compound  symmetry  system  method  remark  result
Y10In3Sn3  P-62m  neutral Y vacancy (next to 3 In, 3 Sn and 2 Y), 32-atom cell, from the pure elements  PET-OMat-S (machine-learned potential)  -  formation energy 2.36 eV
Rb2CaZnF6  #225  bromine substituting for fluorine (Br_F), sublattice concentration 1/24  DFT-HSE06  doubtful: it includes the strain energy of another functional's geometry  substitution energy 3.52 eV
(100) W6Mo surface  #139  6.3 Å thick  DFT-HSE06  doubtful: the cells may differ in a second way, such as a distortion that only some of them made, so their differences needn't come from the stated change  density of states within about 0.2 eV of the Fermi level 0.801 states/eV per atom
YAgIn5  P4/mmm  Cd substituting for In (12-fold site), 1 in 20  DFT (LDA)  -  density of states within about 0.4 eV of the Fermi level 0.428 states/eV per atom